Calculations on rhombohedral NaLuS2 (R-3m) (+1.2% shear strain between [1-100] and [11-20]) with PBE (remark: without LO-TO splitting) yield a highest optical phonon frequency at Γ of 278 cm^-1.

Calculations on wurtzite MgTe (P6_3mc) (+1.5% biaxial strain in the (0001) plane) with PBE (remark: without LO-TO splitting) yield a highest optical phonon frequency at Γ of 248 cm^-1.